We ran HSE06 on rhombohedral Na₂SbAsO₆ in R3 and found that its theoretical E_g is 4.92 eV.